We ran SCAN on Ti₂Cr (space group #139) and found that its density of states within about 0.2 eV of the Fermi energy is 1.549 states/eV per atom and its average band velocity magnitude at E_F is 2.553 10⁵ m/s.